Simulation summary

HfAgAu₄ intermetallic in C2/m
functional: r2SCAN meta-GGA
reflectance dip wavelength: 650 nm
reflectance at the dip: 42 %

BaCrIO6 in P312
functional: r2SCAN meta-GGA
cell volume per atom: 14.9 Å³/atom

Pt₅AgP₂ (platinum silver phosphide) in Immm
functional: r2SCAN meta-GGA
cell volume per atom: 15.9 Å³/atom

EuGdCuS₃ (europium gadolinium copper sulfide) in Cmcm, 151Eu Mössbauer spectrum
functional: r2SCAN meta-GGA
Eu Mössbauer isomer shift with respect to EuF₃: -12.5 mm/s
electric quadrupole interaction parameter eQV_zz for europium: -8.29 mm/s
principal component of the electric field gradient at the europium site: -6.59 ×10²¹ V/m²
η_Q(Eu): 0.76

Ga1 Ge1 I3 in Cmcm
functional: r2SCAN+rVV10
average Bader volume of Ga: 24.2 Å³
average Bader volume of Ge: 19.2 Å³
average Bader volume of I: 41.6 Å³

Ca₂YAu₂ intermetallic in P4/mbm
functional: r2SCAN meta-GGA
smallest gold–gold separation d_min: 2.95 Å
nearest-neighbour Y–Au distance: 3.02 Å
nearest-neighbour Ca–Au distance: 3.12 Å

Hf₄AuSb (hafnium gold antimonide) in C2/m
functional: r2SCAN meta-GGA
principal component of the electric field gradient at the antimony site: 11.3 ×10²¹ V/m²
η_Q(Sb): 0.58
abs(C_Q) for Sb: 149 MHz
highest pure quadrupole resonance frequency of antimony: 42.3 MHz

C₆H₁₃Cl₂NO in P1̄
functional: r2SCAN+rVV10
modulus of rigidity: 6.2 GPa
tensile modulus: 16.0 GPa
Poisson's coefficient ν: 0.30
volumetric mass density: 1.47 g/cm^3
hydrostatic bulk modulus: 12.8 GPa
universal anisotropy index A^U: 1.3

As1 Ni1 P2 Si1 in Cm
functional: r2SCAN meta-GGA
principal component of the electric field gradient at the arsenic site: 11.2 ×10²¹ V/m²
η_Q(As): 0.11
abs(C_Q) for As: 84.6 MHz
highest pure quadrupole resonance frequency of arsenic: 42.4 MHz

YSc₂SnB (yttrium scandium tin boride) in P4/mmm
functional: r2SCAN meta-GGA
total DOS at the Fermi energy calculated with SOC: 0.22 per eV per atom

C₁₅H₇NO₃S in P1̄
functional: r2SCAN+rVV10 shifted to the HSE06 gap
zero-frequency electronic refractive index: 2.07
high-frequency relative permittivity: 4.27
index of refraction at 589 nm: 2.31
optical birefringence (λ → ∞): 0.876
birefringence at 589 nm: 1.284
lowest photon energy with direct absorption coefficient α_dir ≥ 1 μm⁻¹: 2.51 eV

NiPt₆Cu intermetallic in C2/m
functional: r2SCAN meta-GGA
nearest-neighbour Ni–Pt distance: 2.69 Å
nearest-neighbour Pt–Cu distance: 2.71 Å